Calculated properties

formula; symmetry; functional; result
Tl2HgBe2Cl6; P-1, no. 2; r2SCAN+rVV10; "average net Bader charge per Tl atom 0.77 e; average net Bader charge per Hg atom 0.05 e; average net Bader charge per Be atom 1.72 e; average net Bader charge per Cl atom -0.84 e"
CmPoCl; Pnma; r2SCAN+rVV10 shifted to the HSE06 gap; "index of refraction along a at a wavelength of 589 nm 3.88; refractive index along the b axis at 589 nm 3.97; refractive index n in the crystallographic c direction at λ = 589 nm 3.68"